Simulation summary

[vdW-DF2] trisilylamine adsorbed on bare θ-TaN(0001), ending in Ta, coverage 1.12 per nm², reacted: split into Si3NH7 (on Ta) and 2 × H (on Ta), 2 Si-H bonds opened (remark: the same calculation in r2SCAN+rVV10 missed its lab check; the surface is metastable, as it has a lower form; other products may be lower): reactive adsorption energy from the gas (negative if exothermic) = -5.97 eV
[rev-vdW-DF2//r2SCAN+rVV10] PH3 adsorbed on fluorinated rutile SnO2(110), with 4.7 terminal F and 4.7 bridging F per nm², coverage 0.78 per nm², reacted: PH3F (with F from the surface, on F) (remark: not checked against measurements; electrons probably enter the slab's conduction band, so it's sensitive to the cell and method; depends on the slab's thickness; other products may be lower): reactive adsorption energy from the gas (negative if exothermic) = -1.40 eV
[RPBE-D3//r2SCAN+rVV10] AlMe3 adsorbed on chlorinated rutile TiO2(110), with 2.6 terminal Cl and 2.6 bridging Cl per nm², coverage 0.87 per nm², reacted: split into AlCH3 (on Cl and O) and C2H6 (unbound), 2 Al-C bonds opened and 1 C-C bond formed (remark: not checked against measurements; electrons probably enter the slab's conduction band, so it's sensitive to the cell and method; depends on the slab's thickness; counts from the monomer, though the vapour can be largely dimers; other products may be lower): reactive adsorption energy from the gas (negative if exothermic) = -3.13 eV
[r2SCAN+rVV10] NF3 on an initially clean (010) face of NiSi, orthorhombic Pnma cell, shortest axis b, coverage 0.89 per nm², reacted: split into N (on Ni and Si) and 3 × F (on Si), 3 F-N bonds opened (remark: not checked against measurements; the thin slab distorts; the surface is metastable, as it has a lower form; other products may be lower): reactive adsorption energy from the gas (negative if exothermic) = -12.23 eV
[r2SCAN+rVV10] F2 adsorbed on bare Cu2O(111), coverage 0.81 per nm², reacted: split into 2 × F (on Cu), 1 F-F bond opened (remark: not checked against measurements; the gap nearly closes, so it's sensitive to the cell and method; distant slab atoms move, so it may depend on the cell's size; the surface is metastable, as it has a lower form): reactive adsorption energy from the gas (negative if exothermic) = -6.47 eV
[ωB97M-V//r2SCAN+rVV10] hexafluoroacetylacetone (enol) adsorbed on bare amorphous InGaZnO4, coverage 0.86 per nm², reacted: split into C5HO2F6 (on In and Zn) and H (on O), 1 O-H bond opened (remark: not checked against measurements; one small patch, and a learned potential made the glass; other products may be lower): reactive adsorption energy from the gas (negative if exothermic) = -2.68 eV
[ωB97M-V//r2SCAN+rVV10] acetic acid adsorbed on Si(100)-(2×1), with one F on each dimer atom, coverage 0.85 per nm², reacted: 1 of its O on 1 Si, 1 of its C on 1 Si, inserted into a surface bond, and in the surface 1 Si-Si bond opened (remark: not checked against measurements; other products may be lower): reactive adsorption energy from the gas (negative if exothermic) = -1.61 eV
[rev-vdW-DF2//r2SCAN+rVV10] acetylacetone (enol) adsorbed on bare monoclinic HfO2(-111), coverage 0.76 per nm², reacted: split into C5H7O2 (on Hf) and H (on O), 1 O-H bond opened (remark: other products may be lower): reactive adsorption energy from the gas (negative if exothermic) = -2.43 eV
[vdW-DF2] NF3 on O-terminated TiN(111), with a full O layer occupying the next N layer's sites, coverage 1.08 per nm², reacted: split into NF2 (on Ti) and F (on Ti), 1 F-N bond opened (remark: not checked against measurements; an idealized termination; other products may be lower): reactive adsorption energy from the gas (negative if exothermic) = -4.01 eV
[ωB97M-V//r2SCAN+rVV10] AlEt3 adsorbed on amorphous SiO2 with 4.1 OH per nm², coverage 0.69 per nm², reacted: split into AlC4H10 (on O) and C2H5 (on Si), 1 Al-C bond opened (remark: the same calculation in r2SCAN+rVV10 missed its lab check; one small patch, and a learned potential made the glass; counts from the monomer, though the vapour can be largely dimers; the surface is metastable, as it has a lower form; other products may be lower): reactive adsorption energy from the gas (negative if exothermic) = -1.92 eV
[rev-vdW-DF2//r2SCAN+rVV10] InMe3 adsorbed on bare Ge(100), with buckled dimers (p(2×2)), coverage 0.78 per nm², reacted: split into InC2H6 (on Ge) and CH3 (on Ge), 1 In-C bond opened (remark: the same calculation in r2SCAN+rVV10 missed its lab check): reactive adsorption energy from the gas (negative if exothermic) = -2.03 eV
[vdW-DF2] SiCl4 on clean Ni(100), coverage 1.04 per nm², reacted: split into SiCl (on Ni) and 3 × Cl (on Ni), 3 Si-Cl bonds opened (remark: the same calculation in r2SCAN+rVV10 missed its lab check; other products may be lower): reactive adsorption energy from the gas (negative if exothermic) = -2.89 eV